Q: What does DFT-r2SCAN give for Mo migration along the hcp Ru (11-23)[1-100] symmetric tilt GB (remark: this method missed its lab check)?
A: The energy penalty for substitutional occupancy by Mo relative to its most stable state there is 0.00 eV, the energy of the Mo–vacancy complex on Ru sites above the most stable Mo configuration there is 1.64 eV and the ΔE of the Mo interstitial or interstitialcy vs. the most stable Mo configuration there is 1.67 eV.

Q: What does r2SCAN+rVV10//rev-vdW-DF2 give for OOH* on Ir(111) at an acac precoverage of 3.1 nm⁻² (1.61 nm² cell, acac: acetylacetonate) (remark: the same calculation in rev-vdW-DF2 missed its lab check on clean surfaces; the layer rearranges into a lower form than its reference; an adsorbed state may be short-lived; the layer has a lower arrangement that the search missed; the search may have missed a lower arrangement of the layer)?
A: The formation energy (reference species: H2O(g), H2(g)) is 3.62 eV.

Task: estimate the RPBE on rescaled rev-vdW-DF2 geometries result for outward diffusion of N at the Al-terminated NiAl(100) surface (the most weakly bound atom of an adsorbed layer of 4.5 N atoms/nm² (3 per cell), with the others left on the surface, from its most stable site up to 2.15 Å deep to that on the surface) (remark: not checked against measurements).
Answer: energy barrier for the entire pathway, neglecting zero-point vibrational energy 0.02 eV

Q: What does DFT-HSE06 give for Nb on C's site in C (Fd-3m) (charge -1, spin 1, about Td symmetry, nucleus: C with 4 C at 1.52 to 1.55 Å, 3.94 Å from the atom with the most spin, mean of 12 alike)?
A: The ¹³C hyperfine A-tensor eigenvalue closest to zero is 0.93 MHz, the middle principal component of the carbon-13 HFC tensor (ordered by magnitude) is 0.95 MHz, the largest-magnitude principal component of the carbon-13 HFC tensor is 2.24 MHz and the core-polarization contribution to the ¹³C isotropic hyperfine coupling constant is -0.20 MHz.

Q: What does PBEsol ΔSCF on HSE06 geometries give for a Si atom (bonded to 1 H at 1.46 Å, 2 O at 1.62 to 1.65 Å and 1 N at 1.72 Å; bonded to the added H; 1.8 Å into the amorphous SiO2 from the interface at the Si face (0001) of 4H-SiC) at an O vacancy with added 2 H (charge 0; 1.3 Å into the amorphous SiO2 from the interface at the Si face (0001) of 4H-SiC) in a stack of nitrogen-containing SiO2 on the ±(0001) surfaces of 4H-SiC (remark: atoms' shifts narrowly missed their lab check; one small model of the interface; the frozen core made Si's shifts 12% too large in test molecules)?
A: The Si 2p chemical shift relative to the same atom in the absence of the defect is -0.55 eV, the ΔEB^initial(Si 2p) vs. the same atom without the defect is -0.49 eV and the final-state contribution to the Si 2p core-level shift relative to the same atom without the defect is -0.06 eV.

Q: What does HISS give for O_i in the interfacial region of Al2O3 on Si(001) (0.6 Å into the Si from interface 2, the lower (001) face of Si against Al2O3, bonded to 2 Si at charge 0, bonded to 2 Al at charge -2, Fermi level at the VBM of Si, against O2 molecules) (remark: one site in one model; not converged with the cell's size; not checked against measurements)?
A: The formation energy (q = 0) is -3.94 eV.

Q: What does DFT-r2SCAN give for an O atom (bonded to 1 In and 3 Ga; to 1 In and 2 Ga without the defect; 2.74 Å from the defect) at an O vacancy (charge +2; the missing O was bonded to 3 Ga; nearest metals Ga at 1.9 Å, Ga at 2.2 Å, Ga at 2.6 Å, In at 2.8 Å and Ga at 3.1 Å) in amorphous ternary oxide containing indium and gallium in a mole ratio of 1 to 2 (remark: such values missed their lab check; a learned potential made the glass; includes a lasting rearrangement of the glass)?
A: The C_Q (e²qQ/h) of ¹⁷O is 3.23 MHz and the EFG asymmetry parameter η is 0.36.

Task: estimate the DFT-HSE06 result for Ir incorporated on the Ba sublattice in rhombohedral barium metatitanate (remark: this charge state isn't settled).
Answer: Ir–O nearest-neighbour bond length for charge +7 1.81 Å and distance of the Ir atom from the lattice site, charge +7 0.94 Å

Task: estimate the B3LYP-D4/C-PCM result for the third transition state in the aqueous cleavage of the Ge-N bond of GeF3-NH2 (a cluster model of the oxidised surface of a nitride of Ge) by F⁻ (3 further explicit waters, etchant at 1 mol/L, associative path; at this point: 2 H transfers).
Answer: Ge(central)–N(leaving) bond length 1.879 Å and absolute value of the imaginary frequency 957 cm⁻¹

Task: estimate the r2SCAN on r2SCAN+rVV10 geometries result for a free-standing rutile (P42/mnm) TiO2(110) slab with 6 cation layers (2×1 cell, bare, 2 In on Ti sites and 1 O vacancy per 38 Å² cell, dopants in the outermost cation layer) (remark: the same calculation in r2SCAN+rVV10 missed its lab check).
Answer: In segregation energy relative to the film center, negative when favorable -0.417 eV per In

Task: estimate the harmonic transition-state theory on r2SCAN+rVV10//rev-vdW-DF2 result for the reaction IrCl(CO)3* → IrCl(CO)2* + CO* on Si-terminated IrSi(011) (axes b < a < c) precovered with 7.6 I per nm² (1.57 nm² cell) (remark: the same calculation in rev-vdW-DF2 missed its lab check on clean surfaces' barriers; no saddle was found on the path; may be too fast, as any rise to the separated fragments isn't counted).
Answer: log10 k_fwd (s⁻¹) at 200 °C 7.0, log10 k_fwd (s⁻¹) at 300 °C 8.5, log10 k_fwd (s⁻¹) at 400 °C 9.6 and log10(reaction probability per collision from the gas) at 300 °C, site blocking by the layer ignored -2.9

Q: What does DFT-r2SCAN give for an ordered alloy with lead at a site fraction x = 1/16 on the germanium sublattice of germanium (Ge) (No. 227) (F-43m Ge15Pb simulation cell, zero net charge) (remark: good to about 1 Å³)?
A: The ΔV per Pb atom vs. the undoped host is 16.5 Å3.